| formula | space group | system | method | remark | result |
|---|---|---|---|---|---|
| LiZrAu4 | F-43m | - | r2SCAN | - | heat of formation -0.24 eV atom⁻¹ |
| CsBr2 | I4/mmm | (110)-oriented surface, 10.3 Å thick film | PBEsol | - | ionization potential (IP) 5.59 eV |
| MoRu4Co3 | Cmm2 | point defect Mo_Co[0] (site 2 of 2), 32-atom supercell, elemental reference states | r2SCAN | doubtful | ΔEf -0.57 eV |
| RbCuO2 | C2/c | - | DSH | - | calculated width of the largest electronic gap close to EF 5.479 eV; calculated gap between the highest occupied and lowest unoccupied levels 5.479 eV |
| V3Cr3Ge2 | R32 | (10-10)-oriented surface, 7.5 Å thick film | PBEsol | - | workfunction 4.28 eV |
| NbMo | Fd-3m | (001)-oriented surface, 12.8 Å thick film | PBEsol | - | E_surf 3.39 J/m2 |
| ZrTi2Pt4Si4 | Imm2 | - | PBEsol | - | volume 15.4 Å³/atom |
| TiTaO4 | P2/c | (010) surface, 5.6 Å film | HSE06 | - | magnetic moment 0.17 Bohr magnetons per atom |
| Nb2RuAl3 | P6_3/mmc | - | HSE06 | - | volume 15.3 Å³/atom |
| Cd3ZnS3Te | P3m1 | (11-20)-oriented surface, 8.3 Å thick film | HSE06 | - | average nearest-neighbor distance 2.458 angstrom; separation of the film's two opposite outermost atomic planes 7.641 angstrom; closest atom–atom distance 2.255 angstrom |
| NiAs-type MgSe | P6_3/mmc | (11-20)-oriented surface, 11.5 Å thick film | MACE-MPA-0+D3(BJ) (machine-learned potential) | - | E_surf 0.83 J/m2 |
| SrLa3Al8 | Cm | point defect La_i[0], 36-atom supercell, elemental reference states | AM05 | doubtful: it includes the strain energy of another functional's geometry | ΔEf 4.65 eV |